At the DFT (r2SCAN) level, a near-interface Ga dangling bond backed by three As, Al$_2$O$_3$ on In$_{0.5}$Ga$_{0.5}$As(110) (In$_{0.5}$Ga$_{0.5}$As side, 1.1 Å from interface 1, i.e. the upper (110) face of In$_{0.5}$Ga$_{0.5}$As meeting Al$_2$O$_3$) (remark: one site in one model; one charge is only metastable; the same calculation in HSE06 failed its lab check on Si and SiC) shows a transition level above valence band of In0.5Ga0.5As (+1/0) of 0.73 eV, a transition level above valence band of In0.5Ga0.5As (+1/-1) of 0.68 eV and a transition level above valence band of In0.5Ga0.5As (0/-1) of 0.64 eV.